r2SCAN on r2SCAN+rVV10 geometries gives a free-standing (001) film of 6 cation layers cut from polar orthorhombic (Pca21) ZrO2 (polar axis c, 1×2 cell, with 2 × (OH⁻ added on the positive face and H⁺ added on the negative face), doped with 2 Y for Zr and 1 O vacancy per 53 Å² cell, dopants in the outermost cation layer at the polarization's positive face) (remark: not checked against measurements; includes a lasting rearrangement of the host; sensitive to the arrangement of H) a change on doping in the vacuum-level step (polarization's positive face minus polarization's negative face) of 0.20 eV.
r2SCAN+rVV10 gives a free-standing (111) film of 6 cation layers cut from polar orthorhombic (Pca21) HfO2 (polar axis c, with 1 × (OH⁻ added on the positive face and H⁺ added on the negative face), doped with 1 Si for Hf per 45 Å² cell, dopants in the outermost cation layer at the polarization's negative face) (remark: not checked against measurements; includes a lasting rearrangement of the host; sensitive to the arrangement of H) a change on doping in the vacuum-level step (polarization's positive face minus polarization's negative face) of -0.89 eV.
r2SCAN on r2SCAN+rVV10 geometries gives a free-standing (101) film of 6 cation layers cut from tetragonal (P42/nmc) Hf0.5Zr0.5O2 (indexed on a 3.6 × 3.6 × 5.2 Å cell, Hf and Zr in alternate planes, 1×2 cell, bare, doped with 1 Si for Hf per 90 Å² cell, dopants in the middle layers) (remark: not checked against measurements; its sign can depend on which middle layer the dopants took) a change on doping in the vacuum-level step (face with the higher vacuum level before doping minus face with the lower vacuum level before doping) of -0.03 eV.
r2SCAN+rVV10 predicts that a Pca2_1 ZrO2 (001) slab in vacuum (6 cation layers) (polar axis c, 1×2 cell, with 2 × (OH⁻ added on the positive face and H⁺ added on the negative face), doped with 1 Ce for Zr per 53 Å² cell, dopants in the outermost cation layer at the polarization's negative face) (remark: not checked against measurements; sensitive to the arrangement of H) has a change on doping in the vacuum-level step (polarization's positive face minus polarization's negative face) of -0.57 eV.